1. Ti$_{2}$CAs in P6$_{3}$/mmc: PBEsol lowest ω$_{opt}$(Γ) (< 0 if imaginary) 121.4 cm-1, phonon-limited in-plane resistivity ρ$_{ab}$ at room temperature 34.22 μΩ·cm, ρ$_{ph}$(300 K) along c 18.75 μΩ·cm, λ 0.503, electron mean free path (EMFP) at room temperature 4.673 nm
2. WC-type ZrS in P-6m2, +2% biaxial strain in the (10-10) plane: r²SCAN+SOC DOS near E$_{F}$ (about ±0.2 eV) 0.070 states/eV per atom, total energy per atom referenced to zero strain 12.08 meV/atom, mean biaxial stress (tension positive) 5.399 GPa
3. PtTi$_{2}$ in I4/mmm: PBEsol θ$_{D}$ from the mean sound velocity 370.1 K
4. Al$_{2}$GaScN$_{4}$ in P3m1, uniaxial strain ε = +0.5% along [0001]: r²SCAN+D3(BJ)-ATM total energy per atom referenced to zero strain 0.240 meV/atom, σ$_{uniaxial}$ (tensile > 0) 1.342 GPa